DFT results

With r2SCAN, we obtain for Mg2ZnAl in Amm2 a permittivity at 633 nm (ε1) of -32 and a permittivity at 633 nm (ε2) of 35.

With r2SCAN, we obtain for MgPd2Zn3 in C2/c, No. 15 a permittivity at 633 nm (ε1) of -11 and a permittivity at 633 nm (ε2) of 12.

Calculations on La2AgIn8 in P4/mmm, No. 123 with r2SCAN yield a permittivity at 633 nm (ε1) of -18 and a permittivity at 633 nm (ε2) of 24.

With r2SCAN, we obtain for MgPd3B in Cc, No. 9 a permittivity at 633 nm (ε1) of -2.7 and a permittivity at 633 nm (ε2) of 15.

Calculations on VRuRhGa in F-43m, No. 216 with r2SCAN yield a permittivity at 633 nm (ε1) of 15 and a permittivity at 633 nm (ε2) of 33.

Calculations on K4MgCdSn2 in P-6m2, No. 187 with r2SCAN yield a permittivity at 633 nm (ε1) of 12 and a permittivity at 633 nm (ε2) of 17.

Calculations on Pd3In2As in Cmcm, No. 63 with r2SCAN yield a permittivity at 633 nm (ε1) of -7.3 and a permittivity at 633 nm (ε2) of 15.

With r2SCAN, we obtain for Pd9PtSb2 in P4/mmm, No. 123 a permittivity at 633 nm (ε1) of -7.3 and a permittivity at 633 nm (ε2) of 25.

Calculations on Ho3Ni6Ga2 in Im-3m, No. 229 with r2SCAN yield a permittivity at 633 nm (ε1) of -15 and a permittivity at 633 nm (ε2) of 28.

With r2SCAN, we obtain for Y2MgIr4Si3 in P-4m2 a permittivity at 633 nm (ε1) of 5.3 and a permittivity at 633 nm (ε2) of 17.

With r2SCAN, we obtain for Ca2Ag6In in P-3m1 a permittivity at 633 nm (ε1) of -17 and a permittivity at 633 nm (ε2) of 11.

With r2SCAN, we obtain for Zn13Ga3 in Amm2, No. 38 a permittivity at 633 nm (ε1) of 2.0 and a permittivity at 633 nm (ε2) of 20.